First-principles data

With MACE-MPA-0 (machine-learned potential), we obtain for ordered Sc0.5In0.375Al0.125N [R3m, No. 160] a formation energy per atom of -0.99 eV/atom. Calculations on an ultrathin sheet of SiBiTe3 with LDA yield an E_vac − E_CBM of 4.28 eV. Calculations on AgMo5 [P2/m, No. 10] with PBEsol (remark: without LO-TO splitting) yield a top zone-centre optical mode of 250 cm-1. With PBEsol, we obtain for a neutral Ag-on-Co antisite defect in AgCo4Se8 [I-4m2, No. 119] (26-atom simulation cell) a density of states within about 0.4 eV of the Fermi energy of 0.560 states/eV per atom. With r2SCAN+SOC, we obtain for the (10-10) surface of YRu2 [P63/mmc] (4.5 Å film) (remark: doubtful: it includes the strain energy of another functional's geometry) a specific surface energy of 1.95 J m⁻². With MN15-L, we obtain for Ag-site Li (next to 2 Ag and 10 Pt) in Ag3Pt5 [Cmmm, No. 65] (16.7% Li substitution) a density of states within about 0.4 eV of the Fermi energy of 0.709 states/eV per atom. Calculations on Hf-site Bi (3-fold site) in Hf8C4N [R-3m, No. 166] (sublattice concentration 1/16) with HSE03 yield a density of states within about 0.4 eV of the Fermi energy of 0.344 states/eV per atom. Calculations on Mg substituting for Ni in B2 NiAl [Pm-3m] (1 in 16) with HISS yield a density of states within about 0.4 eV of the Fermi energy of 0.274 states/eV per atom. With HSE06, we obtain for BiFeO4 [I4_1md, No. 109] a net magnetic moment μ of 0.50 μB per atom. Calculations on the (1 0 0) NaRbS surface [P4/nmm, No. 129] (4.7 Å thick layer) with PBEsol yield an ionisation energy of 2.57 eV. With r2SCAN, we obtain for Li substituting for Ga (site 1 of 2) in MgGa3 [I4/mmm] (16.7% Li) a density of states within about 0.4 eV of the Fermi energy of 0.331 states/eV per atom. Calculations on the (3 1 1) AlPt3 surface [Pm-3m, No. 221] (7.0 Å thick layer) with r2SCAN+rVV10 yield a density of states within about 0.2 eV of the Fermi energy of 0.635 states/eV per atom. With PET-OMAD-S (machine-learned potential), we obtain for Ga-site Ge in GaCu2La2 [P4/mbm, No. 127] (sublattice concentration 1/6) a substitution energy E_sub of -0.50 eV. Calculations on Bi2Zn2Ca [P-3m1, No. 164] with r2SCAN yield a unit-cell edge length a of 4.564 angstrom, a unit-cell edge length c of 7.592 angstrom, a density ρ of 7.138 g/cm³, an average nearest-neighbor distance of 2.878 angstrom and a smallest interatomic separation of 2.781 angstrom. With r2SCAN+rVV10, we obtain for a neutral O interstitial in MgTa3Fe8 [Cm] (36-atom cell) a density of states within about 0.4 eV of the Fermi energy of 0.650 states/eV per atom, a spin polarization near the Fermi level of 6.09 %, a net magnetic moment of the simulation cell (spin only) of 45.98 μ_B and a maximum local spin moment of 2.532 μ_B. Calculations on Ti-site Sc in L21 GaCo2Ti (sublattice concentration 1/8) with PBEsol yield a substitution energy E_sub of 0.33 eV. With PBEsol, we obtain for the (1 1 0) ordered ScAs0.5Sb0.5 surface [P4/mmm, No. 123] (8.4 Å thick layer) a specific surface energy of 0.66 J m⁻². With LDA, we obtain for Mg7YZn5 [C2] a density of states within about 0.4 eV of the Fermi energy of 0.334 states/eV per atom. Calculations on the (0 1 0) TiLu2MgO6 surface [P2_1/c, No. 14] (5.5 Å thick layer) with HSE06 yield an ionisation energy of 6.74 eV. Calculations on Sb substituting for Pb in PbBrI [Pnma] (1 in 8) with PBEsol yield a net magnetic moment of the simulation cell (spin only) of 1 μ_B and a maximum local spin moment of 0.415 μ_B. Calculations on a neutral Cu-on-Ge antisite in Au8CuGe2 [C2/m] (33-atom cell, from the pure elements) with HSE06 (remark: doubtful: it includes the strain energy of another functional's geometry) yield a formation enthalpy of -0.47 eV. With PBEsol, we obtain for Al2AgCo [I-4m2, No. 119] an atomic volume of 13.6 Å^3/atom. With r2SCAN, we obtain for a neutral vacancy on the Fe sublattice in FeTa2B2 [P4/mbm, No. 127] (30-atom cell, μ_i = μ_i(pure element)) (remark: doubtful: it includes the strain energy of another functional's geometry) a formation enthalpy of 2.13 eV. With SevenNet-0+D3(BJ) (machine-learned potential), we obtain for P substituting for Se (next to 3 Ti) in TiSn2S2Se4 [P-3m1] (1 in 16) a substitution energy E_sub of 1.17 eV.